Computed values

Compound & Symmetry & Case & Theory & Result \\
\hline
Bi$_{2}$SeTe$_{2}$ & - & nanosheet, two layers, parallel, Te over Bi & PBE+D3(BJ) & ionization potential (IP) 5.11 eV \\
AlBNP & #156 & - & GGA-PBE & electron band mass 0.27 m_0 \\